crystal  symmetry  system  method  remark  density of states within about 0.4 eV of the Fermi level [states/eV per atom]
Pt3SSe7Ta  P3m1  neutral S(Se) (site 5 of 7), 36-atom supercell  PBE+D3(BJ)  -  0.307
C15 HfZn2  Fd-3m  Ti(Hf), site fraction 1/8  PBEsol  doubtful  0.905
fcc Ti  -  neutral V(Ti), 27-atom supercell  PBE  -  1.647
HfN4Ti2Zr  C2/m  neutral V(Hf), 32-atom supercell  r2SCAN+SOC  -  0.313
TaS2  -  sheet  r2SCAN  doubtful  0.604
Ba2CuO2Te  P4/mmm  neutral Te vacancy, 24-atom cell  PBE  -  0.164
B2 AlRu  Pm-3m  -  PBE  -  0.732
GeNiPtSi  P4mm  -  PBEsol  doubtful: the average over energy may be far from the value at the Fermi level itself, and can even change the other way  0.264